Compound, System, Functional, Remark, Result
yttrium-doped wurtzite Al0.67Sc0.33N (16.7% of cation sites), "(0001) film, ε_xx = ε_yy = +2%, single SQS cell (Al24Sc16Y8N48), single ferroelectric domain", r2SCAN+rVV10, not checked against measurements, "piezoelectric tensor element e33 3.54 C m⁻²; piezoelectric tensor element e31 -0.76 C m⁻²; piezoelectric tensor element e15 -0.12 C m⁻²; piezoelectric stress constant e31,f of a clamped thin film -3.75 C m⁻²"
hexagonal wurtzite AlN with a cation-site Be fraction of 8.33% and an anion-site O fraction of 8.33%, "cell and ions relaxed to zero stress, one Al44Be4N44O4 SQS cell, single ferroelectric domain", DFT (LDA), not checked against measurements, "piezoelectric tensor element e33 1.81 C m⁻²; piezoelectric tensor element e31 -0.33 C m⁻²; piezoelectric tensor element e15 -0.25 C m⁻²; piezoelectric stress constant e31,f of a clamped thin film -0.83 C m⁻²"
wurtzite GaN with Li on 8.33% of the cation sites and Ta on 8.33% of the cation sites, "stress-free, one quasi-random Ga40Li4Ta4N48 cell, single domain", DFT-r2SCAN, not checked against measurements, "piezoelectric tensor element e33 0.75 C m⁻²; piezoelectric tensor element e31 -0.41 C m⁻²; piezoelectric tensor element e15 -0.20 C m⁻²; piezoelectric stress constant e31,f of a clamped thin film -0.65 C m⁻²"
wurtzite AlN with In on 33.3% of the cation sites, "(0001) film at -1% biaxial strain, one quasi-random Al32In16N48 cell, single domain", DFT-r2SCAN, not checked against measurements, "piezoelectric tensor element e33 1.10 C m⁻²; piezoelectric tensor element e31 -0.64 C m⁻²; piezoelectric tensor element e15 -0.43 C m⁻²; piezoelectric stress constant e31,f of a clamped thin film -0.96 C m⁻²"
"polar orthorhombic ZrO2 whose cation sites are 6.25% Y and 3.12% Si, with 1.56% of the O sites vacant to compensate", "σ = 0, Zr29Y2SiO63 SQS (one configuration), monodomain, direction 1 = longest axis, direction 3 = +P defined from the fluorite structure", DFT-r2SCAN, not checked against measurements; functionals disagree widely, piezoelectric tensor element e33 -0.58 C m⁻²
wurtzite GaN with Lu on 16.7% of the cation sites, "(0001) film at +1% biaxial strain, one quasi-random Ga40Lu8N48 cell, single domain", DFT-PBEsol, not checked against measurements, "piezoelectric tensor element e33 1.45 C m⁻²; piezoelectric tensor element e31 -0.44 C m⁻²; piezoelectric tensor element e15 -0.23 C m⁻²; piezoelectric stress constant e31,f of a clamped thin film -1.03 C m⁻²"
wurtzite AlN with Gd on 4.17% of the cation sites, "stress-free, one quasi-random Al46Gd2N48 cell, single domain", DFT-r2SCAN, not checked against measurements, "piezoelectric tensor element e33 1.50 C m⁻²; piezoelectric tensor element e31 -0.58 C m⁻²; piezoelectric tensor element e15 -0.34 C m⁻²; piezoelectric stress constant e31,f of a clamped thin film -1.04 C m⁻²"
"AlN (wurtzite), Mg content 12.5% and Hf content 12.5% of cation sites", "cell and ions relaxed to zero stress, one Al36Mg6Hf6N48 SQS cell, single ferroelectric domain", DFT-HSE06, not checked against measurements, "piezoelectric tensor element e33 2.46 C m⁻²; piezoelectric tensor element e31 -0.74 C m⁻²; piezoelectric tensor element e15 -0.26 C m⁻²; piezoelectric stress constant e31,f of a clamped thin film -1.98 C m⁻²"